DFT results

amorphous indium zinc oxide with an atomic In:Zn ratio of 1:3, O atom (bonded to 4 Zn; 2.80 Å from the defect) at interstitial H (charge -1; as H on metal; nearest metals Zn at 1.7 Å, Zn at 1.8 Å, Zn at 2.4 Å, Zn at 3.0 Å and Zn at 3.3 Å) by LAK on r2SCAN geometries (remark: such values missed their lab check; a learned potential made the glass; it may ionize in a larger cell; usually not the lowest form at this charge) => quadrupole coupling C_Q of ¹⁷O -2.68 MHz
In-Ga-Zn oxide (amorphous, 1:1:4 metal atomic ratio), O atom (bonded to 4 Zn at 1.92 to 1.99 Å), defect-free, quenched sample 6 by HSE06 on r2SCAN geometries (remark: such values missed their lab check; a learned potential made the glass) => quadrupole coupling C_Q of ¹⁷O 1.77 MHz
amorphous indium gallium oxide with an atomic In:Ga ratio of 1:5, O atom (bonded to 3 Ga at 1.88 to 1.98 Å), defect-free, quenched sample 6 by r²SCAN (remark: such values missed their lab check; a learned potential made the glass) => quadrupole coupling C_Q of ¹⁷O 6.62 MHz, field-gradient asymmetry η 0.52
amorphous indium gallium oxide with an atomic In:Ga ratio of 2:1, O atom (bonded to 1 In and 3 Ga; to 1 In and 2 Ga without the defect; 1.59 Å from the defect) at an O vacancy (charge +2; the missing O was bonded to 2 In and 2 Ga; nearest metals In at 1.8 Å, Ga at 2.1 Å, In at 2.2 Å, Ga at 2.6 Å and Ga at 3.4 Å) by r²SCAN (remark: such values missed their lab check; a learned potential made the glass; includes a lasting rearrangement of the glass; the sign means little, as η is near 1) => quadrupole coupling C_Q of ¹⁷O 3.90 MHz, field-gradient asymmetry η 0.93
a-InGaZnO₄ (cooling rate 3 K/ps), O atom (bonded to 1 In and 3 Zn; 3.58 Å from the defect) at an O vacancy holding one H (charge -1; as H on metal; the missing O was bonded to 2 In and 1 Zn; nearest metals In at 1.8 Å, In at 1.9 Å, Zn at 2.2 Å, Ga at 3.3 Å and Zn at 3.5 Å) by HSE06 on r2SCAN geometries (remark: such values missed their lab check; a learned potential made the glass; it may ionize in a larger cell; metals trap two of the electrons, and in HSE06 such forms are almost never as stable as charge +1) => quadrupole coupling C_Q of ¹⁷O -2.44 MHz
amorphous gallium zinc oxide with an atomic Ga:Zn ratio of 1:1, O atom (bonded to 2 Ga and 1 Zn; 3.12 Å from the defect) at an O vacancy holding one H (charge +1; as H on metal; the missing O was bonded to 2 Ga and 1 Zn; nearest metals Ga at 1.8 Å, Zn at 2.0 Å, Ga at 3.1 Å, Ga at 3.5 Å and Zn at 3.6 Å) by r²SCAN (remark: such values missed their lab check; a learned potential made the glass) => quadrupole coupling C_Q of ¹⁷O 6.51 MHz, field-gradient asymmetry η 0.24
amorphous Ga-Zn oxide (Ga:Zn = 1:5), O atom (bonded to 1 Ga and 3 Zn; 2.83 Å from the defect) at an O vacancy holding two H (charge 0; as two H on metals; the missing O was bonded to 2 Ga and 1 Zn; nearest metals Ga at 1.8 Å, Zn at 2.0 Å, Ga at 2.8 Å, Zn at 3.2 Å and Zn at 3.3 Å) by LAK on r2SCAN geometries (remark: such values missed their lab check; a learned potential made the glass; includes a lasting rearrangement of the glass) => quadrupole coupling C_Q of ¹⁷O -2.93 MHz
In-Ga-Zn oxide (amorphous, 2:3:1 metal atomic ratio), O atom (bonded to 1 In and 2 Ga at 1.82 to 2.22 Å), defect-free, quenched sample 3 by HSE06 on r2SCAN geometries (remark: such values missed their lab check; a learned potential made the glass) => quadrupole coupling C_Q of ¹⁷O 5.34 MHz
amorphous gallium zinc oxide with an atomic Ga:Zn ratio of 1:2, O atom (bonded to 1 Ga and 2 Zn; 3.78 Å from the defect) at interstitial H (charge -1; as a hydroxyl; nearest metals Zn at 2.5 Å, Ga at 2.5 Å, Zn at 2.6 Å, Zn at 2.7 Å and Zn at 3.0 Å) by LAK on r2SCAN geometries (remark: such values missed their lab check; a learned potential made the glass; metals trap two of the electrons, and in HSE06 such forms are almost never as stable as charge +1; includes a lasting rearrangement of the glass) => quadrupole coupling C_Q of ¹⁷O 3.57 MHz
amorphous In-Ga-Zn oxide (In:Ga:Zn = 1:3:2), O atom (neighbours Ga at 1.82 Å (which has 4 O), Zn at 1.87 Å (3 O), Zn at 1.90 Å (4 O); 2.38 Å from the defect) at an O vacancy holding two H (charge 0; as two H on metals; the missing O was bonded to 1 Ga and 3 Zn; nearest metals Zn at 1.7 Å, Zn at 2.0 Å, Ga at 2.3 Å, Zn at 2.9 Å and Ga at 3.2 Å) by r²SCAN (remark: such values missed their lab check; a learned potential made the glass) => quadrupole coupling C_Q of ¹⁷O 5.24 MHz, field-gradient asymmetry η 0.52
amorphous gallium zinc oxide with an atomic Ga:Zn ratio of 5:1, O atom (of a hydroxyl; neighbours Ga at 1.94 Å (which has 3 O), Ga at 2.03 Å (6 O), Zn at 2.10 Å (5 O); H at 1.019 Å; 1.02 Å from the defect) at interstitial H (charge -1; as a hydroxyl; nearest metals Zn at 2.5 Å, Ga at 2.5 Å, Ga at 2.6 Å, Ga at 2.6 Å and Ga at 2.8 Å) by r²SCAN (remark: such values missed their lab check; a learned potential made the glass; metals trap two of the electrons) => quadrupole coupling C_Q of ¹⁷O 4.29 MHz, field-gradient asymmetry η 0.56
In-Ga-Zn oxide (amorphous, 1:2:1 metal atomic ratio), O atom (bonded to 2 Ga and 1 Zn; 3.49 Å from the defect) at interstitial H (charge -1; as a hydroxyl; nearest metals Zn at 2.3 Å, Zn at 2.4 Å, Ga at 2.6 Å, Zn at 2.8 Å and Ga at 3.1 Å) by r²SCAN (remark: such values missed their lab check; a learned potential made the glass; metals trap two of the electrons, and in HSE06 such forms are almost never as stable as charge +1) => quadrupole coupling C_Q of ¹⁷O 4.06 MHz, field-gradient asymmetry η 0.89
In-Ga-Zn oxide (amorphous, 3:1:2 metal atomic ratio), O atom (bonded to 1 In, 1 Ga and 1 Zn; 3.81 Å from the defect) at an O vacancy (charge +2; the missing O was bonded to 3 In; nearest metals In at 2.5 Å, In at 2.6 Å, In at 3.0 Å, Zn at 3.2 Å and Zn at 3.4 Å) by r²SCAN (remark: such values missed their lab check; a learned potential made the glass) => quadrupole coupling C_Q of ¹⁷O 4.73 MHz, field-gradient asymmetry η 0.22
amorphous indium zinc oxide with an atomic In:Zn ratio of 2:1, O atom (bonded to 3 In and 1 Zn at 2.04 to 2.41 Å), defect-free, quenched sample 7 by HSE06 on r2SCAN geometries (remark: such values missed their lab check; a learned potential made the glass; the sign means little, as η is near 1) => quadrupole coupling C_Q of ¹⁷O -3.42 MHz
amorphous In-Ga-Zn oxide (In:Ga:Zn = 2:1:3), O atom (bonded to 2 In and 1 Ga at 1.87 to 2.15 Å), defect-free, quenched sample 5 by HSE06 on r2SCAN geometries (remark: such values missed their lab check; a learned potential made the glass) => quadrupole coupling C_Q of ¹⁷O 4.70 MHz
amorphous In-Ga-Zn oxide (In:Ga:Zn = 1:4:1), O atom (bonded to 1 In and 2 Ga; 3.28 Å from the defect) at an O vacancy holding one H (charge -1; as H on metal; the missing O was bonded to 3 Ga; nearest metals Ga at 1.6 Å, Ga at 1.7 Å, Ga at 2.1 Å, Ga at 3.4 Å and Ga at 3.5 Å) by r²SCAN (remark: such values missed their lab check; a learned potential made the glass; metals trap two of the electrons, and in HSE06 such forms are almost never as stable as charge +1) => quadrupole coupling C_Q of ¹⁷O 5.37 MHz, field-gradient asymmetry η 0.23
In-Ga-Zn oxide (amorphous, 5:1:3 metal atomic ratio), O atom (bonded to 1 In and 2 Zn; to 2 In and 2 Zn without the defect; 1.67 Å from the defect) at interstitial H (charge +1; as a hydroxyl; nearest metals In at 2.5 Å, Ga at 2.5 Å, Zn at 2.9 Å, In at 2.9 Å and In at 3.1 Å) by LAK on r2SCAN geometries (remark: such values missed their lab check; a learned potential made the glass; includes a lasting rearrangement of the glass; the sign means little, as η is near 1) => quadrupole coupling C_Q of ¹⁷O 2.34 MHz
amorphous indium gallium oxide with an atomic In:Ga ratio of 3:1, O atom (bonded to 3 In and 1 Ga at 1.97 to 2.32 Å), defect-free, quenched sample 6 by HSE06 on r2SCAN geometries (remark: such values missed their lab check; a learned potential made the glass) => quadrupole coupling C_Q of ¹⁷O 2.52 MHz
amorphous In-Ga oxide (In:Ga = 1:2), O atom (bonded to 2 In and 1 Ga; 2.78 Å from the defect) at interstitial H (charge -1; as H on metal; nearest metals Ga at 1.5 Å, In at 2.7 Å, Ga at 2.8 Å, Ga at 3.5 Å and Ga at 3.6 Å) by HSE06 on r2SCAN geometries (remark: such values missed their lab check; a learned potential made the glass; usually not the lowest form at this charge; includes a lasting rearrangement of the glass) => quadrupole coupling C_Q of ¹⁷O 4.49 MHz
In-Ga-Zn oxide (amorphous, 2:1:2 metal atomic ratio), O atom (bonded to 1 In, 1 Ga and 1 Zn; 3.03 Å from the defect) at interstitial H (charge +1; as a hydroxyl; nearest metals Ga at 2.4 Å, Zn at 2.4 Å, Ga at 2.9 Å, Zn at 3.0 Å and In at 3.3 Å) by r²SCAN (remark: such values missed their lab check; a learned potential made the glass) => quadrupole coupling C_Q of ¹⁷O -3.56 MHz, field-gradient asymmetry η 0.87
In-Ga-Zn oxide (amorphous, 1:3:6 metal atomic ratio), O atom (bonded to 1 Ga and 3 Zn at 1.86 to 2.09 Å), defect-free, quenched sample 8 by r²SCAN (remark: such values missed their lab check; a learned potential made the glass) => quadrupole coupling C_Q of ¹⁷O -3.04 MHz, field-gradient asymmetry η 0.22
amorphous In-Zn oxide (In:Zn = 5:1), O atom (bonded to 4 In at 2.10 to 2.25 Å), defect-free, quenched sample 7 by HSE06 on r2SCAN geometries (remark: such values missed their lab check; a learned potential made the glass) => quadrupole coupling C_Q of ¹⁷O 0.82 MHz
amorphous indium zinc oxide with an atomic In:Zn ratio of 1:2, O atom (bonded to 1 In and 3 Zn; 2.53 Å from the defect) at interstitial H (charge -1; as H on metal; nearest metals Zn at 1.6 Å, Zn at 1.8 Å, Zn at 2.5 Å, In at 2.9 Å and Zn at 3.3 Å) by HSE06 on r2SCAN geometries (remark: such values missed their lab check; a learned potential made the glass; usually not the lowest form at this charge) => quadrupole coupling C_Q of ¹⁷O -1.81 MHz
amorphous In-Ga-Zn oxide (In:Ga:Zn = 2:1:1), O atom (bonded to 2 In and 2 Ga; 3.17 Å from the defect) at an O vacancy (charge +2; the missing O was bonded to 2 In, 1 Ga and 1 Zn; nearest metals In at 2.1 Å, Ga at 2.4 Å, In at 2.7 Å, Zn at 2.7 Å and In at 3.5 Å) by r²SCAN (remark: such values missed their lab check; a learned potential made the glass) => quadrupole coupling C_Q of ¹⁷O 2.74 MHz, field-gradient asymmetry η 0.80
amorphous indium zinc oxide with an atomic In:Zn ratio of 1:5, O atom (bonded to 1 In and 3 Zn; 3.21 Å from the defect) at an O vacancy holding one H (charge +1; as H on metal; the missing O was bonded to 4 Zn; nearest metals Zn at 1.9 Å, Zn at 2.0 Å, Zn at 2.2 Å, Zn at 2.3 Å and Zn at 2.7 Å) by r²SCAN (remark: such values missed their lab check; a learned potential made the glass; the sign means little, as η is near 1) => quadrupole coupling C_Q of ¹⁷O 2.49 MHz, field-gradient asymmetry η 0.93
In-Ga-Zn oxide (amorphous, 4:1:1 metal atomic ratio), O atom (bonded to 3 In and 1 Ga; 2.65 Å from the defect) at an O vacancy with one H 2.6 Å away (charge -1; as H on metal; the missing O was bonded to 3 In and 1 Zn; the metals nearest to the vacant site are Ga at 1.7 Å, In at 1.7 Å, In at 2.5 Å, In at 2.9 Å and Zn at 3.2 Å) by LAK on r2SCAN geometries (remark: such values missed their lab check; a learned potential made the glass; metals trap two of the electrons, and in HSE06 such forms are almost never as stable as charge +1) => quadrupole coupling C_Q of ¹⁷O 2.42 MHz
In-Ga-Zn oxide (amorphous, 3:1:1 metal atomic ratio), O atom (bonded to 2 In and 2 Ga at 1.90 to 2.62 Å), defect-free, quenched sample 7 by r²SCAN (remark: such values missed their lab check; a learned potential made the glass) => quadrupole coupling C_Q of ¹⁷O 4.79 MHz, field-gradient asymmetry η 0.44
amorphous gallium zinc oxide with an atomic Ga:Zn ratio of 2:1, O atom (bonded to 2 Ga and 1 Zn; 3.72 Å from the defect) at an O vacancy holding two H (charge 0; as two H on metals; the missing O was bonded to 2 Ga and 2 Zn; nearest metals Zn at 1.7 Å, Ga at 2.0 Å, Ga at 2.2 Å, Zn at 2.4 Å and Zn at 3.5 Å) by r²SCAN (remark: such values missed their lab check; a learned potential made the glass) => quadrupole coupling C_Q of ¹⁷O 6.56 MHz, field-gradient asymmetry η 0.71
a-In₂O₃, O atom (bonded to 3 In; 3.48 Å from the defect) at interstitial H (charge -1; as a hydroxyl; nearest metals In at 2.5 Å, In at 2.6 Å, In at 2.8 Å, In at 2.8 Å and In at 3.0 Å) by HSE06 on r2SCAN geometries (remark: such values missed their lab check; a learned potential made the glass; it may ionize in a larger cell; metals trap two of the electrons, and in HSE06 such forms are almost never as stable as charge +1; includes a lasting rearrangement of the glass) => quadrupole coupling C_Q of ¹⁷O 1.86 MHz
amorphous indium zinc oxide with an atomic In:Zn ratio of 1:1, O atom (bonded to 4 In at 2.09 to 2.29 Å), defect-free, quenched sample 5 by HSE06 on r2SCAN geometries (remark: such values missed their lab check; a learned potential made the glass; the sign means little, as η is near 1) => quadrupole coupling C_Q of ¹⁷O -2.89 MHz
In-Ga-Zn oxide (amorphous, 3:2:1 metal atomic ratio), O atom (bonded to 1 Ga and 2 Zn; 3.48 Å from the defect) at an O vacancy holding one H (charge +1; as H on metal; the missing O was bonded to 1 In, 1 Ga and 1 Zn; nearest metals Ga at 1.8 Å, In at 2.1 Å, Zn at 2.3 Å, Ga at 3.1 Å and In at 3.7 Å) by HSE06 on r2SCAN geometries (remark: such values missed their lab check; a learned potential made the glass) => quadrupole coupling C_Q of ¹⁷O 5.14 MHz